DFT results

According to r2SCAN+rVV10, a (111)-oriented TiRh2Cu surface in P4/mmm, #123 has a work function of 4.91 eV. According to r²SCAN, a (11-20)-oriented Pt9Ag17Al surface in R3m, #160 has a work function of 4.52 eV. At the r²SCAN level, the (100) surface of ZrAl2 in Fd-3m shows a work function of 3.78 eV. According to r²SCAN, the (10-12) surface of ScTiB4 in P6/mmm has a work function of 4.01 eV. According to r²SCAN, a (001)-oriented Pt5ZnAs surface in P4/mmm, #123 has a work function of 5.26 eV. At the PBEsol level, a (120)-oriented orthorhombic CaNbO3 surface shows a work function of 2.93 eV. According to r²SCAN, a (301)-oriented Cu8Ag surface in I4/mmm, #139 has a work function of 4.80 eV. According to r²SCAN, a (100)-oriented LuOsB2 surface in Pnma, #62 has a work function of 3.03 eV. According to r2SCAN+rVV10, a (101)-oriented LaIr2Ge2 surface in P4/nmm, #129 has a work function of 3.39 eV. At the r²SCAN level, a (11-20)-oriented GdFeNi4 surface in P-6m2, #187 shows a work function of 4.06 eV. At the r²SCAN level, the (211) surface of A15 Mo3Si in Pm-3n shows a work function of 4.24 eV. At the r²SCAN level, the (40-1) surface of Ta4CN in C2/m shows a work function of 3.84 eV. At the r²SCAN level, a (10-10)-oriented NiZnSb2 surface in P-3m1, #164 (without spin polarization) shows a work function of 4.55 eV. At the r2SCAN+rVV10 level, the (001) surface of Sc3Se2S2 in C2/m shows a work function of 4.32 eV. At the r²SCAN level, a (110)-oriented CsCl-type iron rhodium surface shows a work function of 4.78 eV. According to r²SCAN, a (011)-oriented Sc2CuGe surface in P21/m, #11 has a work function of 3.33 eV. According to PBEsol, the (10-12) surface of LiPdSb in P63/mmc has a work function of 4.30 eV. According to r²SCAN, a (010)-oriented Sc12MgCo5 surface in Immm, #71 has a work function of 3.02 eV. According to r²SCAN, a (10-10)-oriented La3Pt5 surface in P-62m, #189 has a work function of 3.25 eV. According to r²SCAN, a (001)-oriented D022 TaPd3 surface in I4/mmm, #139 has a work function of 4.25 eV. At the r2SCAN+rVV10 level, a (001)-oriented Ir2AsO6 surface in C2/m, #12 shows a work function of 5.18 eV. At the r²SCAN level, a (112)-oriented Co6AlSi surface in P4/mmm, #123 shows a work function of 4.93 eV. At the r²SCAN level, a (30-31)-oriented LaAu3 surface in P63/mmc, #194 shows a work function of 3.89 eV. According to r²SCAN, the (310) surface of Nb5SiB2 in I4/mcm has a work function of 4.19 eV.